Computed values

When Ce-doped polar orthorhombic HfO2 (Pca2₁) with Ce on 25% of cation sites (stress-free, one quasi-random Hf24Ce8O64 cell, uniform polarization reversal with the polar and spacer layers swapping roles) is calculated with r2SCAN+rVV10 (remark: this method missed its lab check; real films switch at far lower fields), the homogeneous-switching coercive field from the path's steepest slope, forward is 8.8 MV/cm and the intrinsic switching field from the maximum slope of the energy path, backward is 5.8 MV/cm.
We ran PBEsol on La-doped wurtzite Al0.67Sc0.33N with La on 8.33% of cation sites ((0001) film at -2% biaxial strain, one quasi-random Al28Sc16La4N48 cell, uniform polarization reversal through the layered hexagonal structure) (remark: the same calculation in r2SCAN+rVV10 missed its lab check; real films switch at far lower fields) and found that its homogeneous-switching coercive field from the path's steepest slope, forward is 50.5 MV/cm and its intrinsic switching field from the maximum slope of the energy path, backward is 48.6 MV/cm.
When Y-doped polar orthorhombic ZrO2 (Pca2₁) with Y on 6.25% of cation sites and charge-compensating vacancies on 1.56% of O sites ((111) film at -2% biaxial strain, one quasi-random Zr30Y2O63 cell, uniform polarization reversal through the tetragonal structure) is calculated with r2SCAN (remark: the same calculation in r2SCAN+rVV10 missed its lab check; real films switch at far lower fields), the homogeneous-switching coercive field from the path's steepest slope, forward is 6.9 MV/cm and the intrinsic switching field from the maximum slope of the energy path, backward is 4.9 MV/cm.
We ran LDA on Al-doped wurtzite Ga0.75Sc0.25N with Al on 25% of cation sites (stress-free, one quasi-random Ga24Sc12Al12N48 cell, uniform polarization reversal through the layered hexagonal structure) (remark: the same calculation in r2SCAN+rVV10 missed its lab check; real films switch at far lower fields) and found that its homogeneous-switching coercive field from the path's steepest slope, forward is 21.5 MV/cm and its intrinsic switching field from the maximum slope of the energy path, backward is 21.4 MV/cm.